a-InGaZnO4 (low density, 5.24 g/cc), O atom (bonded to 1 In, 1 Ga and 1 Zn; 2.76 Å from the defect) at an O vacancy holding two H (charge 0; as two H on metals; the missing O was bonded to 2 Ga and 1 Zn; nearest metals Ga at 1.7 Å, Ga at 1.9 Å, Zn at 3.4 Å, In at 3.9 Å and Ga at 4.1 Å) / HSE06 on r2SCAN geometries (remark: such values missed their lab check; a learned potential made the glass) / nuclear quadrupole coupling constant C_Q of ¹⁷O: 5.88 MHz
amorphous In-Ga-Zn-O (In:Ga:Zn = 10:1:1), O atom (bonded to 3 In and 1 Zn at 2.10 to 2.20 Å), defect-free quenched configuration #1 / r2SCAN (remark: such values missed their lab check; a learned potential made the glass) / nuclear quadrupole coupling constant C_Q of ¹⁷O: -1.91 MHz / asymmetry η_Q of the quadrupole coupling tensor: 0.66